Simulation summary

We ran r2SCAN meta-GGA on Y8Hf8Zn15Cd (space group I4mm) and found that its D(E) averaged from about 0.4 eV below to about 0.4 eV above E_F is 0.624 states/eV per atom.
When phosphorus replacing carbon in LaCo3CuC (space group P6/mmm, hexagonal) (1-in-6 replacement) is calculated with r2SCAN meta-GGA, the D(E) averaged from about 0.4 eV below to about 0.4 eV above E_F is 0.695 states/eV per atom.
We ran TM on gold replacing palladium in Sc4RhPd2In (space group R-3m, rhombohedral) (1-in-8 replacement) and found that its D(E) averaged from about 0.4 eV below to about 0.4 eV above E_F is 0.657 states/eV per atom.
When a neutral missing palladium atom in Co2Pd (space group P-62m, hexagonal) (36-site supercell) is calculated with DFT (PBEsol), the D(E) averaged from about 0.4 eV below to about 0.4 eV above E_F is 0.999 states/eV per atom, the electron spin polarization in an energy window around E_F is -70.62 % and the max. atomic spin moment m_s is 1.873 μ_B.
We ran DFT (PBEsol) on a neutral missing lanthanum atom in La2Pd2Cu (space group Immm, orthorhombic) (40-site supercell) and found that its D(E) averaged from about 0.4 eV below to about 0.4 eV above E_F is 0.728 states/eV per atom.
When Pd substituting for Ru in Ru2B3 (space group P63/mmc) (6.25% Pd) is calculated with DFT (PBEsol), the D(E) averaged from about 0.4 eV below to about 0.4 eV above E_F is 0.235 states/eV per atom.
When BaLaPd2Sb2 (space group P-3m1, trigonal) is calculated with r2SCAN meta-GGA (remark: doubtful), the D(E) averaged from about 0.4 eV below to about 0.4 eV above E_F is 0.395 states/eV per atom.
When antimony replacing tellurium (site 3 of 3) in 1T'-TaTe2 (1-in-18 replacement) is calculated with rVV10, the D(E) averaged from about 0.4 eV below to about 0.4 eV above E_F is 0.466 states/eV per atom.